Calculated properties

## ordered GeS$_{0.25}$Se$_{0.75}$ [Pm, no. 6], uniaxial strain ε = +1% along [010]
LDA results
remark: doubtful: it relaxed to a cell whose proportions differ from the given one's by over 8%
volume: 21.6 Å3/atom